First-principles data

gallium phosphide, silicon at the phosphorus position, 1 in 16 by r2SCAN+D3(BJ) (remark: doubtful: it includes the strain energy of another functional's geometry) => substitution energy 2.05 eV
NbTaNaKO<sub>6</sub> (F-43m, no. 216), tungsten at the niobium position, 1 in 4 by PBEsol (remark: doubtful) => substitution energy 1.94 eV